Relaxed structures from a DFT study of an ordered monolayer of the phosphonic acid C6H7O3P (R-PO(OH)2 → RPO3* + H2, R = phenyl) on bare Ni(111)

They can include metastable forms, forms that only their symmetry keeps from distorting, and reference structures, such as a clean host or a free molecule. Many lattices were held, and may come from another functional. Learned potentials proposed many of the starting structures, and made any amorphous part.

A slab (12 C, 10 H, 32 Ni, 6 O and 2 P atoms, net moment 21.6 μB), relaxed in rev-vdW-DF2 with the first 16 atoms held:
62
Lattice="-7.3508 4.244 0 -2.4503 -4.244 0 0 0 30" pbc="T T F"
Ni -2.45 -2.829 1
Ni -6.126 -0.707 1
Ni -3.675 -0.707 1
Ni -1.225 -0.707 1
Ni -7.351 1.415 1
Ni -4.901 1.415 1
Ni -2.45 1.415 1
Ni -6.126 3.537 1
Ni -4.901 -1.415 3.001
Ni -2.45 -1.415 3.001
Ni -8.576 0.707 3.001
Ni -6.126 0.707 3.001
Ni -3.675 0.707 3.001
Ni -1.225 0.707 3.001
Ni -7.351 2.829 3.001
Ni -4.901 2.829 3.001
Ni -6.143 -2.098 5.025
Ni -3.682 -2.126 5.009
Ni -1.243 -2.097 5.026
Ni -7.352 0.003 5.036
Ni -4.889 -0.019 5.029
Ni -2.45 0.003 5.039
Ni -6.133 2.119 5.006
Ni -7.341 4.226 5.031
Ni -2.426 -2.865 6.96
Ni -7.417 1.432 6.982
Ni -4.876 1.379 6.957
Ni -2.517 1.432 6.988
Ni -6.101 -0.686 7.123
Ni -3.609 -0.75 7.077
Ni -1.199 -0.687 7.134
Ni -6.062 3.496 7.075
O -3.017 -3.74 8.641
O -5.47 0.499 8.642
O -5.274 -2.592 8.923
O -3.119 -1.201 8.928
O -7.717 1.662 8.906
O -5.574 3.052 8.926
P -3.792 -2.535 9.335
P -6.232 1.71 9.328
H -5.774 -0.653 10.941
C -3.624 -2.751 11.099
H -1.606 -1.971 11.123
C -6.061 1.486 11.091
H -3.155 0.663 11.346
H -6.323 3.592 11.521
C -5.834 0.205 11.616
C -2.419 -2.39 11.722
C -2.227 0.951 11.847
C -6.156 2.597 11.941
C -5.686 0.044 12.993
C -2.276 -2.568 13.097
C -2.075 0.782 13.224
C -6.015 2.423 13.318
H -5.498 -0.953 13.4
H -1.337 -2.285 13.579
C -3.329 -3.099 13.848
H -2.896 0.358 13.806
C -5.774 1.15 13.843
H -6.077 3.292 13.978
H -3.215 -3.234 14.927
H -5.651 1.02 14.921

A slab (12 C, 10 H, 32 Ni, 6 O and 2 P atoms, net moment 21.6 μB), relaxed in rev-vdW-DF2 with the first 16 atoms held:
62
Lattice="-1.2251 6.366 0 -6.1257 -2.122 0 0 0 30" pbc="T T F"
Ni -6.126 -0.707 1
Ni -3.675 -0.707 1
Ni -4.901 1.415 1
Ni -2.45 1.415 1
Ni -6.126 3.537 1
Ni -3.675 3.537 1
Ni -1.225 3.537 1
Ni -2.45 5.659 1
Ni -4.901 -1.415 3.001
Ni -6.126 0.707 3.001
Ni -3.675 0.707 3.001
Ni -1.225 0.707 3.001
Ni -4.901 2.829 3.001
Ni -2.45 2.829 3.001
Ni -3.675 4.951 3.001
Ni -1.225 4.951 3.001
Ni -4.901 -0.032 5.046
Ni -2.453 -0.011 5.016
Ni -6.124 2.135 5.003
Ni -3.676 2.109 5.026
Ni -1.213 2.123 5.01
Ni -2.449 4.202 5.041
Ni -1.234 6.361 5.005
Ni -4.872 4.251 5.059
Ni -4.904 1.407 6.963
Ni -2.443 1.461 6.973
Ni -6.125 3.64 6.98
Ni -2.444 5.585 6.959
Ni -6.169 -0.722 7.078
Ni -3.681 -0.657 7.133
Ni -1.173 3.583 7.071
Ni -3.66 3.499 7.165
O -1.371 1.332 8.632
O -5.978 1.435 8.62
O -6.13 3.957 8.894
O -2.454 5.174 8.861
O -3.503 -0.065 9.001
O -3.853 2.836 9.023
P -2.005 0.055 9.339
P -5.353 2.705 9.351
H -5.89 -1.097 10.848
H -1.441 3.713 10.803
C -1.773 0.262 11.096
C -5.603 2.455 11.1
C -6.821 1.911 11.539
H -3.743 -0.456 11.608
C -0.536 0.732 11.566
H -3.688 3.28 11.661
C -2.781 -0.11 11.995
C -4.632 2.864 12.023
C -0.313 0.815 12.938
C -0.934 3.907 12.905
H -5.481 -0.94 13.31
H -1.876 3.48 13.254
C -2.545 -0.025 13.368
C -4.883 2.735 13.39
C -1.312 0.432 13.837
C -6.095 2.196 13.829
H -3.328 -0.313 14.074
H -4.129 3.055 14.115
H -1.126 0.493 14.913
H -6.292 2.099 14.9

A slab (12 C, 10 H, 32 Ni, 6 O and 2 P atoms, net moment 21.6 μB), relaxed in rev-vdW-DF2 with the first 16 atoms held:
62
Lattice="-7.3508 4.244 0 -2.4503 -4.244 0 0 0 30" pbc="T T F"
Ni -2.45 -2.829 1
Ni -6.126 -0.707 1
Ni -3.675 -0.707 1
Ni -1.225 -0.707 1
Ni -7.351 1.415 1
Ni -4.901 1.415 1
Ni -2.45 1.415 1
Ni -6.126 3.537 1
Ni -4.901 -1.415 3.001
Ni -2.45 -1.415 3.001
Ni -8.576 0.707 3.001
Ni -6.126 0.707 3.001
Ni -3.675 0.707 3.001
Ni -1.225 0.707 3.001
Ni -7.351 2.829 3.001
Ni -4.901 2.829 3.001
Ni -6.118 -2.111 5.041
Ni -3.671 -2.133 5.013
Ni -1.219 -2.111 5.043
Ni -7.365 0.021 5.05
Ni -4.921 -0.006 5.006
Ni -0.021 -0.006 5.007
Ni -6.122 2.111 5.01
Ni -2.463 0.021 5.051
Ni -2.38 -2.892 6.998
Ni -3.704 -0.727 6.958
Ni -4.83 1.355 6.991
Ni -6.155 3.517 6.955
Ni -4.864 -2.813 7.139
Ni -6.178 -0.675 7.095
Ni -1.28 -0.676 7.099
Ni -7.313 1.43 7.132
O -4.202 -1.635 8.654
O -6.652 2.608 8.656
O -2.082 -3.021 8.935
O -6.834 -0.458 8.943
O -1.946 -0.463 8.945
O -4.523 1.237 8.919
P -5.223 2.548 9.343
P -2.773 -1.709 9.35
H -7.496 1.751 10.952
C -3.041 -1.681 11.118
C -5.501 2.575 11.109
H -3.38 0.455 11.164
H -2.763 -3.813 11.348
H -5.999 -0.843 11.552
C -6.722 2.121 11.631
C -3.333 -0.464 11.754
C -2.98 -2.871 11.857
C -6.943 -1.206 11.967
C -6.935 2.146 13.009
C -3.559 -0.442 13.129
C -3.203 -2.837 13.235
C -7.162 -1.192 13.345
H -7.889 1.799 13.412
H -3.786 0.507 13.62
H -3.158 -3.766 13.808
C -3.492 -1.626 13.869
C -5.931 2.61 13.865
H -6.378 -0.821 14.01
H -3.671 -1.605 14.948
H -6.101 2.628 14.945

A slab (12 C, 10 H, 40 Ni, 6 O and 2 P atoms, net moment 26.8 μB), relaxed in rev-vdW-DF2 with the first 20 atoms held:
70
Lattice="-7.3508 -4.244 0 1.2251 -6.366 0 0 0 30" pbc="T T F"
Ni -6.126 -9.195 1
Ni -4.901 -7.073 1
Ni -2.45 -7.073 1
Ni -6.126 -4.951 1
Ni -3.675 -4.951 1
Ni -1.225 -4.951 1
Ni -4.901 -2.829 1
Ni -2.45 -2.829 1
Ni 0 -2.829 1
Ni -1.225 -0.707 1
Ni -6.126 -7.781 3.001
Ni -3.675 -7.781 3.001
Ni -4.901 -5.659 3.001
Ni -2.45 -5.659 3.001
Ni 0 -5.659 3.001
Ni -6.126 -3.537 3.001
Ni -3.675 -3.537 3.001
Ni -1.225 -3.537 3.001
Ni -2.45 -1.415 3.001
Ni 0 -1.415 3.001
Ni -4.914 -8.491 5.039
Ni -1.223 -6.354 5.014
Ni -4.901 -4.272 4.971
Ni -2.454 -4.228 5.038
Ni -0.009 -4.246 5.041
Ni -3.674 -2.124 4.996
Ni -1.214 -2.127 5.043
Ni 0.001 -0.006 5.008
Ni -6.111 -6.399 5.068
Ni -3.674 -6.375 5.057
Ni -4.925 -2.911 6.92
Ni -6.128 -9.222 7.037
Ni -2.424 -7.079 6.996
Ni 0.031 -7.052 7
Ni -6.116 -4.989 6.98
Ni -3.699 -4.966 7.019
Ni -1.301 -4.949 7.046
Ni -2.45 -2.802 7.072
Ni 0.019 -2.802 7.092
Ni -4.853 -7.098 7.213
O -1.778 -8.006 8.659
O -4.736 -3.473 8.784
O 0.912 -5.302 8.892
O -1.588 -4.841 8.969
O 0.038 -2.857 9.005
O -4.231 -7.341 9.058
P -3.166 -8.424 9.34
P -0.189 -4.332 9.437
H -3.151 -4.121 10.894
C -2.925 -8.575 11.101
C -0.071 -4.405 11.222
H -0.406 -6.546 11.27
H 0.306 -2.29 11.454
H -3.903 -6.707 11.58
C -3.502 -3.355 11.591
C -0.197 -5.649 11.861
C -3.388 -7.585 11.979
C 0.202 -3.25 11.968
C -3.311 -3.5 12.965
C -0.047 -5.732 13.245
H -2.788 -4.38 13.347
C -3.198 -7.745 13.351
C 0.35 -3.343 13.352
H -0.148 -6.7 13.742
C -3.771 -2.513 13.843
H -6.783 -6.687 13.934
H -3.564 -6.979 14.041
C 0.23 -4.58 13.99
H -3.621 -2.631 14.919
H 0.354 -4.65 15.073

A slab (12 C, 10 H, 40 Ni, 6 O and 2 P atoms, net moment 26.7 μB), relaxed in rev-vdW-DF2 with the first 20 atoms held:
70
Lattice="-7.3508 -4.244 0 1.2251 -6.366 0 0 0 30" pbc="T T F"
Ni -6.126 -9.195 1
Ni -4.901 -7.073 1
Ni -2.45 -7.073 1
Ni -6.126 -4.951 1
Ni -3.675 -4.951 1
Ni -1.225 -4.951 1
Ni -4.901 -2.829 1
Ni -2.45 -2.829 1
Ni 0 -2.829 1
Ni -1.225 -0.707 1
Ni -6.126 -7.781 3.001
Ni -3.675 -7.781 3.001
Ni -4.901 -5.659 3.001
Ni -2.45 -5.659 3.001
Ni 0 -5.659 3.001
Ni -6.126 -3.537 3.001
Ni -3.675 -3.537 3.001
Ni -1.225 -3.537 3.001
Ni -2.45 -1.415 3.001
Ni 0 -1.415 3.001
Ni -4.91 -8.488 5.025
Ni -3.671 -6.377 5.048
Ni -1.219 -6.365 5.016
Ni -4.905 -4.273 4.971
Ni -2.462 -4.217 5.015
Ni -0.016 -4.241 5.026
Ni -3.676 -2.125 5.001
Ni -0.002 -0.012 5
Ni -6.12 -6.404 5.079
Ni -1.211 -2.112 5.101
Ni -4.926 -2.919 6.929
Ni -6.108 -9.202 6.977
Ni -2.425 -7.091 7.001
Ni -6.108 -5.005 6.977
Ni -3.701 -4.969 7.002
Ni -1.335 -4.935 6.98
Ni 0.052 -7.027 7.101
Ni -2.459 -2.791 7.096
Ni -4.856 -7.098 7.196
Ni 0.015 -2.837 7.163
O -1.849 -8.059 8.694
O 0.615 -5.765 8.658
O -4.903 -3.443 8.819
O -1.787 -4.988 8.922
O -4.285 -7.292 9.056
O 0.087 -3.239 9.053
P -3.262 -8.409 9.355
P -0.332 -4.692 9.371
H -0.326 -7.12 10.929
H -3.185 -4.047 10.941
C -3.038 -8.54 11.121
C -0.112 -4.97 11.122
H -4.093 -6.709 11.574
C -0.151 -6.285 11.614
C -3.577 -3.29 11.628
H 0.18 -2.88 11.583
C -3.554 -7.567 11.987
C 0.129 -3.894 11.987
C 0.045 -6.515 12.975
C -3.409 -3.426 13.006
C 0.323 -4.136 13.347
C -3.384 -7.714 13.364
H -2.866 -4.288 13.402
H -1.218 -1.171 13.361
C 0.281 -5.442 13.841
C -3.927 -2.457 13.872
H -3.787 -6.96 14.044
H 0.521 -3.3 14.024
H 0.44 -5.627 14.906
H -3.798 -2.567 14.952

A slab (12 C, 10 H, 40 Ni, 6 O and 2 P atoms, net moment 26.6 μB), relaxed in rev-vdW-DF2 with the first 20 atoms held:
70
Lattice="1.2251 10.61 0 -4.9006 0 0 0 0 30" pbc="T T F"
Ni -2.45 1.415 1
Ni 0 1.415 1
Ni -3.675 3.537 1
Ni -1.225 3.537 1
Ni -2.45 5.659 1
Ni 0 5.659 1
Ni -3.675 7.781 1
Ni -1.225 7.781 1
Ni -2.45 9.903 1
Ni 0 9.903 1
Ni -3.675 0.707 3.001
Ni -1.225 0.707 3.001
Ni -2.45 2.829 3.001
Ni 0 2.829 3.001
Ni -3.675 4.951 3.001
Ni -1.225 4.951 3.001
Ni -2.45 7.073 3.001
Ni 0 7.073 3.001
Ni -3.675 9.195 3.001
Ni -1.225 9.195 3.001
Ni -3.694 2.103 5.022
Ni -1.231 2.118 5.009
Ni -2.448 4.243 4.979
Ni 0.023 4.245 5.001
Ni -1.218 6.352 5.005
Ni -2.451 8.474 5.033
Ni 0.004 8.481 5.049
Ni -1.227 10.598 5.001
Ni -3.691 6.378 5.086
Ni 1.202 10.603 5.068
Ni -1.198 3.558 6.937
Ni -2.451 1.426 6.969
Ni -3.575 3.518 7
Ni -2.448 5.654 6.978
Ni -1.175 7.675 7.012
Ni -2.466 9.958 6.985
Ni -0.039 1.421 7.115
Ni 0.045 5.597 7.128
Ni -3.656 7.787 7.14
Ni -0.034 9.902 7.107
O -1.378 9.944 8.646
O -0.702 4.414 8.651
O -0.454 1.839 8.976
O -3.309 3.401 8.951
O -1.162 7.399 8.963
O -3.47 8.501 8.965
P 0.112 3.234 9.357
P -1.976 8.641 9.361
H -3.305 10.582 11.02
C -0.073 3.448 11.121
C -1.864 8.961 11.113
H -3.458 4.995 11.221
H -1.61 1.935 11.301
H -0.396 7.416 11.469
C -2.628 10.005 11.66
C -1.002 2.673 11.831
C -4.19 4.406 11.783
C -0.993 8.214 11.917
C -2.516 10.297 13.019
C -1.138 2.855 13.208
C -4.337 4.583 13.159
C -0.89 8.513 13.277
H -4.336 0.498 13.446
H -3.718 5.32 13.677
H -1.864 2.253 13.761
C -1.648 9.552 13.824
C -0.357 3.807 13.87
H -0.205 7.941 13.907
H -0.466 3.945 14.949
H -1.56 9.785 14.888

A slab (6 C, 5 H, 24 Ni, 3 O and 1 P atoms, net moment 15.9 μB), relaxed in rev-vdW-DF2 with the first 12 atoms held:
39
Lattice="-1.2251 6.366 0 -4.9006 0 0 0 0 30" pbc="T T F"
Ni -4.901 1.415 1
Ni -2.45 1.415 1
Ni -3.675 3.537 1
Ni -1.225 3.537 1
Ni -4.901 5.659 1
Ni -2.45 5.659 1
Ni -3.675 0.707 3.001
Ni -1.225 0.707 3.001
Ni -4.901 2.829 3.001
Ni -2.45 2.829 3.001
Ni -3.675 4.951 3.001
Ni -1.225 4.951 3.001
Ni -3.675 2.106 4.988
Ni -1.213 2.114 5.027
Ni -4.916 4.244 5.019
Ni -2.461 4.239 5.002
Ni -3.677 6.349 5.025
Ni -4.884 0.003 5.094
Ni -3.669 3.494 6.943
Ni -2.418 1.371 6.967
Ni -1.302 3.534 7.018
Ni -2.435 5.662 7.013
Ni -4.872 1.402 7.13
Ni -4.868 5.641 7.158
O -4.158 2.557 8.642
O -1.548 3.586 8.974
O -4.4 5.127 8.981
P -4.963 3.727 9.367
H -3.286 1.906 10.894
C -4.74 3.49 11.124
C -3.847 2.52 11.603
H -1.266 5.039 11.641
C -5.462 4.293 12.021
C -3.679 2.357 12.978
H -2.977 1.607 13.351
C -5.287 4.124 13.393
C -4.394 3.159 13.871
H -0.952 4.744 14.092
H -4.256 3.032 14.948

A slab (6 C, 5 H, 24 Ni, 3 O and 1 P atoms, net moment 15.8 μB), relaxed in rev-vdW-DF2 with the first 12 atoms held:
39
Lattice="-1.2251 6.366 0 -4.9006 0 0 0 0 30" pbc="T T F"
Ni -4.901 1.415 1
Ni -2.45 1.415 1
Ni -3.675 3.537 1
Ni -1.225 3.537 1
Ni -4.901 5.659 1
Ni -2.45 5.659 1
Ni -3.675 0.707 3.001
Ni -1.225 0.707 3.001
Ni -4.901 2.829 3.001
Ni -2.45 2.829 3.001
Ni -3.675 4.951 3.001
Ni -1.225 4.951 3.001
Ni -3.662 2.116 4.997
Ni -1.214 2.121 5.02
Ni -4.921 4.221 5.041
Ni -3.68 6.343 4.988
Ni -1.237 6.361 5.021
Ni -2.445 4.25 5.074
Ni -2.462 1.372 6.94
Ni -4.826 1.414 7.014
Ni -3.693 3.53 7
Ni -4.938 5.606 6.974
Ni -2.485 5.654 7.11
Ni -1.263 3.529 7.168
O -1.965 0.433 8.636
O -4.567 1.443 8.971
O -1.7 2.998 8.99
P -1.151 1.592 9.367
H -4.122 6.191 10.874
C -1.377 1.342 11.121
C -2.305 0.4 11.59
H -4.789 2.827 11.653
C -0.62 2.103 12.025
C -2.472 0.223 12.963
H -4.427 5.863 13.329
C -0.795 1.92 13.396
C -1.72 0.981 13.864
H -5.101 2.505 14.101
H -1.854 0.84 14.94

A slab (6 C, 5 H, 24 Ni, 3 O and 1 P atoms, net moment 15.9 μB), relaxed in rev-vdW-DF2 with the first 12 atoms held:
39
Lattice="-1.2251 6.366 0 -4.9006 0 0 0 0 30" pbc="T T F"
Ni -4.901 1.415 1
Ni -2.45 1.415 1
Ni -3.675 3.537 1
Ni -1.225 3.537 1
Ni -4.901 5.659 1
Ni -2.45 5.659 1
Ni -3.675 0.707 3.001
Ni -1.225 0.707 3.001
Ni -4.901 2.829 3.001
Ni -2.45 2.829 3.001
Ni -3.675 4.951 3.001
Ni -1.225 4.951 3.001
Ni -3.676 2.104 4.985
Ni -1.214 2.112 5.023
Ni -4.917 4.244 5.016
Ni -2.462 4.239 4.999
Ni -3.678 6.348 5.023
Ni -4.885 0.001 5.091
Ni -3.671 3.496 6.935
Ni -2.421 1.369 6.965
Ni -1.304 3.531 7.009
Ni -2.438 5.661 7.007
Ni -4.876 1.4 7.122
Ni -4.872 5.64 7.152
O -4.169 2.559 8.621
O -1.554 3.568 8.963
O -4.414 5.132 8.987
P -4.972 3.732 9.358
H -0.507 1.402 10.992
C -4.716 3.456 11.103
H -3.958 5.441 11.486
C -5.009 2.19 11.637
C -4.191 4.465 11.92
C -4.774 1.941 12.988
C -3.96 4.207 13.272
H -4.994 0.955 13.404
C -4.25 2.948 13.804
H -3.546 4.99 13.911
H -4.061 2.749 14.861
